Ti4Ta2Nb5 (P-1, triclinic), (02-1) face
functional: r²SCAN
surface energy: 2.19 J/m²

Y2Pt3In5 (Cmc21)
functional: r²SCAN
volume: 21.5 Å³ per atom

Pd5Pt3 (R-3m), interstitial H
functional: r²SCAN
binding energy of one added H atom: -0.04 eV
volume that one added H atom takes up: 3.1 Å³
change of the cell's net moment with one H atom added: -1.07 μB

HfRh2Sn2 (I4/mmm, tetragonal), neutral Hf vacancy
functional: r²SCAN
change of the net moment by a vacancy: 0.00 μB

GdPd5 (Cmmm)
functional: r²SCAN
calculated band gap: 0.00 eV

Zr4Si3Sb5 (P-42m, tetragonal)
functional: r²SCAN
density: 6.88 g/cm³
energy above competing phases: 18 meV/atom
cohesive energy: 4.76 eV/atom
states at Fermi level: 0.28 per eV per atom

Ni2VTe3 (P63/mmc, hexagonal)
functional: r²SCAN
volume: 20.3 Å³ per atom

MgZn2-type ZrRu2, (10-13) face
functional: r²SCAN
surface energy: 2.50 J/m²